Calculated properties

Q: What does HSE06 hybrid DFT give for Cs2LiAsO4 (Cmc21)?
A: The electronic permittivity is 2.68, the refractive index is 1.64, the birefringence is 0.009, the reflectance below the gap is 0.058 and the electronic polarisability is 12.9 Å³ per formula unit.

Q: What does r²SCAN+U give for FeO4Y (I4_1/amd)?
A: The mean phonon frequency (Y) is 177 cm-1, the mean phonon frequency (Fe) is 346 cm-1 and the mean phonon frequency (O) is 396 cm-1.

Q: What does r2SCAN meta-GGA give for Cs2H6Pt (Fm-3m)?
A: The electronic permittivity is 2.64, the ionic permittivity is 2.72, the refractive index is 1.62, the birefringence is 0.000, the reflectance below the gap is 0.057 and the electronic polarisability is 15.2 Å³ per formula unit.

Task: estimate the r2SCAN meta-GGA result for Nb6Zn7 (R-3m).
Answer: plasma energy 2.3 eV, root mean square Fermi speed 0.33 ×10⁶ m/s, states of both spins at Fermi level 0.27 per eV per atom, electron phonon coupling lambda 0.21, transport electron phonon coupling 0.21 and phonon energy below which half of the transport coupling lies 20 meV